DFT results

WP2 (Cmc21) by RPBE//rev-vdW-DF2 (remark: not checked against measurements) → enthalpy of formation at 298 K from solid W and black phosphorus (harmonic approximation) -0.370 eV per atom